amorphous Al2O3, one H2O molecule by PBE0-D3(BJ) on r²SCAN+rVV10 geometries (remark: not checked against measurements; a learned potential made the glass; for the intact gas, which may also react with the glass) → solution energy at the lowest site (from the free gas, negative if bound, median over 5 cells) -0.87 eV
5-layer stack of MoS2 in AbA BcB CbC BcB CaC stacking, stacking notation starts at the bottom, capitals mark anions by HSE06 on r²SCAN+rVV10 geometries (remark: not checked against measurements) → mean electrostatic potential at layer 2's atoms minus layer 1's (from the bottom) -43.8 mV, mean electrostatic potential at layer 3's atoms minus layer 2's (from the bottom) -0.9 mV, mean electrostatic potential at layer 4's atoms minus layer 3's (from the bottom) 0.1 mV, mean electrostatic potential at layer 5's atoms minus layer 4's (from the bottom) -56.4 mV
melt-quenched amorphous InGaZnO4 (quench rate 3 K/ps), O atom (bonded to 2 Ga and 1 Zn; 2.43 Å from the defect) at interstitial H (charge -1; as H on metal; nearest metals In at 1.9 Å, In at 2.0 Å, Ga at 2.7 Å, Ga at 2.8 Å and Zn at 3.0 Å) by HSE06 on r²SCAN geometries (remark: such values missed their lab check; a learned potential made the glass; usually not the lowest form at this charge) → quadrupole coupling C_Q of ¹⁷O 4.17 MHz
OH-terminated α-cristobalite SiO2(101) bearing 4.9 single Si–OH groups per square nanometer, surface O atom (bonded to H and Si, and to Hf of the adsorbate; donating an H bond to O; level with the adsorbate-free surface's top heavy atom) beside the adsorbed product of the step Ge-O-H* + HfCl4 → Ge-O-HfCl3* + HCl (earlier: GeCl4 binds at O-H and loses Cl as HCl, then H2O replaces the grafted group's Cl with OH, releasing HCl (three times)), surface coverage 0.61 nm⁻² by PBEsol ΔSCF on r²SCAN+rVV10 geometries (remark: its lab check passed, but had no case like this; the product may have lower forms) → core-level O 1s binding energy (from the vacuum level of the adsorbate-free surface, calibrated to one measured line) 539.42 eV, core-level O 1s binding-energy shift (relative to the substrate's own line) 1.48 eV
reaction Ru(CO)4* → Ru(CO)3* + CO* on Al-terminated RuAl(100) precovered with 3.7 C2H5 per nm², 1.07 nm² surface supercell by harmonic transition-state theory on optB88-vdW//rev-vdW-DF2 (remark: the same calculation in rev-vdW-DF2 missed its lab check on clean surfaces' barriers; it may split as it lands; the layer rearranges into a higher form than its reference, and a lower one may exist; may be too fast, as any rise to the separated fragments isn't counted) → log10 of the forward rate constant in s⁻¹ (200 °C) 11.4, log10 of the forward rate constant in s⁻¹ (300 °C) 11.6, log10 of the forward rate constant in s⁻¹ (400 °C) 11.7
platinum dialuminide in Fm-3m by r²SCAN + defect scattering theory (remark: not checked against measurements; spin-orbit coupling would change it) → residual resistivity per at.% of excess Pt (dilute limit, with interstitial Pt as the compensating defect) 6.52 μΩ cm
Cl-covered monoclinic HfO2(-111), 9.2 Cl atoms/nm², ligand transfer Cl* + BBr3 → Br* + BClBr2, which hands Br to a top Hf atom (originally bonded to 4 O and 3 Cl), surface unit cell of 1.31 nm² by rev-vdW-DF2//r²SCAN+rVV10 (remark: not checked against measurements; includes the strain of a crowded layer) → adsorption energy before reaction (negative if bound) -0.33 eV
the gas-phase reaction HfF2(OH)2 → HfF2(OH) + OH by a collision-limit estimate on PBE0-D3(BJ) (remark: not checked against measurements) → log10 of an upper bound on the high-pressure rate constant in s⁻¹ (200 °C) -41.4, log10 of an upper bound on the high-pressure rate constant in s⁻¹ (300 °C) -31.2, log10 of an upper bound on the high-pressure rate constant in s⁻¹ (400 °C) -24.0
substitutional Ta on the Sc site at the Σ5 (210)[001] symmetric tilt grain boundary in L1₂-ordered Al3Sc, area per solute atom of 1.12 nm² by DFT (PBEsol) (remark: not checked against measurements) → segregation energy from a substitutional site in bulk Al3Sc (negative if bound) (most stable site) -0.14 eV
the product complex of the gas-phase ligand exchange TaCl5 + Zn(C2H5)2 → Ta(C2H5)Cl4 + Zn(C2H5)Cl, singlet by ωB97X-D3(BJ) → entropy at 298 K and 1 bar relative to the separated reactants -168.0 J/(mol K), Cl-Zn distance (shorter additional bond between the two reactants) 2.42 Å, Cl-Zn Mayer bond order (shorter additional bond between the two reactants) 0.40, Cl-Zn distance (longer additional bond between the two reactants) 2.47 Å, Cl-Zn Mayer bond order (longer additional bond between the two reactants) 0.34, total Hirshfeld charge on the first reactant's atoms -0.10 e
Ti(N(CH3)2)4 adsorbed on Si-terminated C54-TiSi2(111) precovered with 17.6 Ti per nm², 1.82 nm² surface supercell by r²SCAN+rVV10//rev-vdW-DF2 (remark: the same calculation in rev-vdW-DF2 missed its lab check on clean surfaces; the program warned about an electronic state) → adsorption energy (negative if bound) -3.59 eV
Zn grain boundary diffusion along the Σ9 (221)[1-10] symmetric tilt boundary in fcc Cu by DFT (PBEsol) (remark: the same calculation in r2SCAN missed its lab check) → activation energy including any defect formation (along [1-10]) 0.98 eV, activation energy including any defect formation (along [11-4]) 0.98 eV, activation energy in the easiest direction minus the bulk's -1.03 eV, activation energy in the easiest direction minus the bulk's, plus the segregation energy -1.09 eV
F2 adsorbed on the clean Ti(0001) surface, coverage 0.84 per nm², reacted: split into 2 × F (on Ti), 1 F-F bond opened by RPBE (remark: the slab's magnetism is unchecked) → shortest bond from adsorbate F to surface Ti 2.11 Å
silicon, C interstitial adjacent to a S substitutional, charge +1, spin 1/2, about Cs symmetry, nucleus: Si with 4 Si at 2.34 to 2.36 Å, 3.37 Å from the atom with the most spin, mean of 2 alike by PBEsol on HSE06 geometries (remark: another electronic state than HSE06's) → net spin on the atom (in its Voronoi cell) 0.016 electrons
surface-bound HCO on (001)-oriented, Mo/N-terminated beta-phase Mo2N by r²SCAN+rVV10//rev-vdW-DF2 (remark: the same calculation in rev-vdW-DF2 missed its lab check) → formation energy (against CH4(g), H2O(g) and H2(g)) 0.52 eV
the reaction CH3CH2OH* → CH3CHOH* + H* on Ru(0001) precovered with 1.9 (EtCp) per nm², 1.59 nm² cell by rev-vdW-DF2 (remark: this method missed its lab check on clean surfaces' barriers; it binds differently on the clean surface; the clean surface's cell may differ in width) → energy of the transition state less that on the clean surface, both relative to the gas 0.53 eV
diruthenium phosphide in Pnma by r²SCAN+rVV10//rev-vdW-DF2 (remark: not checked against measurements; has imaginary modes) → energy of formation (from solid Ru and black phosphorus) -0.4 eV/atom
one N atom replacing one O atom in amorphous In-Ga oxide (In:Ga atomic ratio 1:2), charge -1, as a nitride ion, with N bonded to Ga at 1.83 Å, In at 2.04 Å, In at 2.08 Å by DFT (r2SCAN) (remark: a learned potential made the glass) → highest harmonic wavenumber of the defect's atoms, with the host held 772 cm-1, Bader charge of that N -1.50 e
aluminum arsenide in F-43m, tellurium replacing arsenic at the intrinsic stacking fault on the (111) plane, in the q = +1 charge state by HSE06 on r²SCAN geometries (remark: not checked against measurements) → segregation energy (on the site nearest the fault plane, negative if bound, from the side of the polar fault on which the guest's energy is lower) 0.019 eV, segregation energy (on the lowest site near the fault, negative if bound, from the side of the polar fault on which the guest's energy is lower) -0.005 eV
reaction dmap* + HI* → Hdmap* + I* on Ni(111), Hdmap: 1-dimethylamino-2-propanol, dmap: 1-dimethylamino-2-propoxide by harmonic transition-state theory on r²SCAN+rVV10//rev-vdW-DF2 (remark: the same calculation in rev-vdW-DF2 missed its lab check on barriers; the path may rise further; only an estimate, as no saddle converged) → log10 of the forward rate constant in s⁻¹ (200 °C, per site at unit coverages) 4.9, log10 of the forward rate constant in s⁻¹ (300 °C, per site at unit coverages) 6.3, log10 of the forward rate constant in s⁻¹ (400 °C, per site at unit coverages) 7.3, log10 of the backward rate constant in s⁻¹ (300 °C, per site at unit coverages) -2.2
oxygen vacancy with incorporated hydrogen near the interface between amorphous Al2O3 and the amorphous InGa3Zn2O8 beneath it, 0.3 Å into the a-InGa3Zn2O8 from interface 1 by hybrid DFT (HSE06) (remark: one site in one model; the passivant doesn't stay bonded at the defect; its depth differs with its charge; this method missed its lab check) → isotropic Ga-69 hyperfine coupling of the atom with the most spin (charge state +2) 886.2 MHz
vacancy-compensated Gd-doped Pca2₁ HfO2, Gd on 12.5% of cation sites and vacancies on 3.12% of O sites, (111) film, equibiaxial strain -2%, one SQS realization, cell contents Hf28Gd4O62 by HSE06 on r²SCAN+rVV10 geometries (remark: not checked against measurements; 4f levels left out) → computed band gap (counting any defect levels) 5.4 eV
the aqueous cleavage of the Si-O bond of SiF3-OSiF3 (a cluster model of SiO2) by HF with H3O⁺, 3 further explicit waters, etchant at 1 mol/L, its parts already together, associative path by PBE0-D3(BJ)/SMD//B3LYP-D4 (remark: this method missed its lab check) → Gibbs energy of the product complex relative to the separated reactants (25 °C) 37.1 kJ/mol
TaS(g) + e⁻ → Ta⁻(g) + S(g) by CCSD(T)//ωB97X-D3(BJ) (remark: not checked against measurements; some of this molecule's thresholds have a large triples correction; includes a large, rough spin-orbit shift; a ground state's spin is unsure; an atom's spin-orbit lowering may be too small) → thermochemical threshold energy at 0 K 5.50 eV